crystal & system & method & remark & short lattice constant of the pseudocubic cell [Å] & intermediate axis length of the pseudocubic unit cell [Å] & longest pseudocubic axis [Å] \\
\hline
Mg:ZrO2 in the antipolar Pbca phase, 6.25 cation% Mg, with compensating V_O on 3.12% of O sites & lattice-matched to the polar phase's (001) plane under 0% biaxial strain, own minimum-energy orientation, cation disorder from a single Zr30Mg2O62 SQS & r²SCAN & not checked against measurements & 5.077 & 5.102 & 5.257 \\
antipolar orthorhombic (Pbca) HfO2 with Al on 6.25% of the cation sites and Ta on 6.25% of the cation sites & clamped to the polar phase's (001) plane at 0% biaxial strain, in its own lowest orientation, one quasi-random Hf28Al2Ta2O64 cell & r2SCAN+rVV10 & not checked against measurements & 4.979 & 5.003 & 5.233 \\
Ga:ZrO2 in the antipolar Pbca phase, 6.25 cation% Ga, with compensating V_O on 1.56% of O sites & lattice-matched to the polar phase's (001) plane under +1% biaxial strain, own minimum-energy orientation, cation disorder from a single Zr30Ga2O63 SQS & r²SCAN & not checked against measurements & 4.995 & 5.112 & 5.333 \\
tin-doped Hf0.5Zr0.5O2, monoclinic P21/c polymorph, 6.25% cation-site doping & lattice-matched to the polar phase's (111) plane under -2% biaxial strain, own minimum-energy orientation, cation disorder from a single Hf15Zr15Sn2O64 SQS & r2SCAN+rVV10 & not checked against measurements; the monoclinic phase is strongly distorted & 5.038 & 5.155 & 5.354 \\
antipolar orthorhombic (Pbca) Hf0.5Zr0.5O2 with La on 6.25% of the cation sites and Ta on 6.25% of the cation sites & clamped to the polar phase's (001) plane at +2% biaxial strain, in its own lowest orientation, one quasi-random Hf14Zr14La2Ta2O64 cell & r²SCAN & not checked against measurements & 4.981 & 5.191 & 5.397 \\
tetragonal (P42/nmc) Hf0.5Zr0.5O2 with Sr on 3.12% of the cation sites and Ta on 6.25% of the cation sites & stress-free, one quasi-random Zr15Hf14Ta2SrO64 cell & HSE & not checked against measurements; the tetragonal cell is distorted, and is tetragonal only on average & 5.098 & 5.100 & 5.181 \\
Pbca HfO2 doped with 6.25% La on the cation sublattice, with 1.56% charge-compensating plus 3.12% uncompensated vacancies on the O sublattice & zero stress, one Hf30La2O61 special quasirandom structure (SQS) & DFT-LDA & not checked against measurements & 4.962 & 5.027 & 5.200 \\
polar orthorhombic (Pca21) Hf0.5Zr0.5O2 with La on 12.5% of the cation sites and compensating vacancies on 3.12% of the O sites & clamped to the polar phase's (111) plane at +2% biaxial strain, in its own lowest orientation, one quasi-random Hf14Zr14La4O62 cell & r2SCAN+rVV10 & not checked against measurements; the best-oriented polar phase is strongly distorted & 5.156 & 5.198 & 5.320 \\